DFT results

Crystal, Symmetry, Case, Method, Remark, Result
Zn3S2Se, Imm2, "(1 0 0) face, 7.6 Å thin film", HSE06@PBE, -, VBM depth below vacuum 6.64 eV
Ge2Si3, C2/m, "(0 0 1) face, 10.7 Å film with H-terminated surfaces", DFT (r2SCAN), -, slab thickness between the outermost non-H nuclei 10.28 angstrom; minimum pair distance r_min (H atoms omitted) 2.346 angstrom
InTe, -, "Cd substituting for In in a sheet, 1 in 18", DFT-PBEsol, doubtful, work function φ 5.16 eV
NaO (disodium peroxide), P-62m, "neutral Na monovacancy (site 2 of 2), Na-rich limit, 36-atom supercell", RPBE, doubtful: it includes the strain energy of another functional's geometry, formation energy 2.06 eV
Hf5C2N3, R-3m, "(1 0 0) face, 5.6 Å thin film", DFT-PBE, -, mean NN distance 2.072 angstrom; vertical distance between the film's topmost and bottommost nuclei 4.638 angstrom; shortest interatomic distance 2.013 angstrom
PbGeO3 (lead metagermanate), C2/m, "(0 0 1) face, 20.1 Å thin film", DFT (LDA), -, VBM depth below vacuum 5.60 eV
ScRuP, P-62m, "Hf on the Sc site, 11.1% Hf doping", DFT-PBE, -, average DOS within approximately ±0.4 eV of the Fermi level 0.395 states/eV per atom
Ga4AlAs5, Imm2, "(100) surface, 6.0 Å film", HSE06@PBE, -, E_vac − E_CBM 4.60 eV